HSE06 hybrid DFT predicts that the Si_Zr defect in hafnium zirconate [P1̄, triclinic] (ordered alloy, chemical potentials referenced to the elemental phases) (remark: a hybrid suits this metal reservoir poorly; not checked against measurements) has a formation energy with the Fermi level at midgap of 4.66 eV, a most stable charge state with the Fermi level at midgap of 0.00 e, a defect formation energy at the valence band maximum (q = +4) of 0.95 eV, a defect formation energy at the valence band maximum (q = +2) of 2.20 eV, a defect formation energy at the valence band maximum (q = 0) of 4.66 eV and a defect formation energy at the valence band maximum (q = -1) of 9.37 eV. rev-vdW-DF2 with HSE06 band edges predicts that the H_C defect in 3C-carborundum [F4̄3m, cubic] (using elemental reference phases for the atomic chemical potentials) (remark: not checked against measurements) has a formation energy with the Fermi level at midgap of 3.61 eV and a most stable charge state with the Fermi level at midgap of 1 e. r2SCAN+rVV10 with HSE06 band edges gives the As_W defect in tungstenite (tungsten(IV) sulfide) [P6₃/mmc, hexagonal] (using elemental reference phases for the atomic chemical potentials) (remark: not checked against measurements) a formation energy with the Fermi level at midgap of 5.22 eV and a most stable charge state with the Fermi level at midgap of -1 e. rev-vdW-DF2 with HSE06 band edges gives the Naᵢ defect in wurtzite indium mononitride (using elemental reference phases for the atomic chemical potentials) (remark: an unsure finite-size correction; a lower state may be missing; not checked against measurements) a formation energy with the Fermi level at midgap of 0.28 eV and a most stable charge state with the Fermi level at midgap of 1 e. HSE06 hybrid DFT predicts that the W_Ge defect in zinc blende GeSi (using elemental reference phases for the atomic chemical potentials) (remark: a hybrid suits this metal reservoir poorly; not checked against measurements) has a formation energy with the Fermi level at midgap of 3.65 eV, a most stable charge state with the Fermi level at midgap of 0.00 e, a defect formation energy at the valence band maximum (q = 0) of 3.65 eV and a defect formation energy at the valence band maximum (q = -1) of 4.45 eV. r2SCAN with HSE06 band edges predicts that the Au_Ga defect in zinc blende gallium monoarsenide (using elemental reference phases for the atomic chemical potentials) (remark: not checked against measurements) has a formation energy with the Fermi level at midgap of 2.11 eV and a most stable charge state with the Fermi level at midgap of -1 e. rev-vdW-DF2 with HSE06 band edges predicts that B on S's site in wurtzite CdS [P63mc] (with the pure elements as reservoirs) (remark: not checked against measurements) has a formation energy with the Fermi level at midgap of 4.52 eV and a most stable charge state with the Fermi level at midgap of 1 e. r2SCAN with HSE06 band edges predicts that the Bi_Y defect in cubic yttrium(III) oxide (Wyckoff site 8a, coordination number 6 with O ligands, mean distance 2.28 Å, each chemical potential equal to the energy per atom of the pure element) (remark: not checked against measurements) has a formation energy with the Fermi level at midgap of 6.77 eV and a most stable charge state with the Fermi level at midgap of 0.00 e.